{"compound": "CoF2", "space_group": "P42/mnm", "system": "-4.5% biaxial strain in the (001) plane", "method": "GGA-PBEsol", "magnetization M [μB/atom]": 0.00}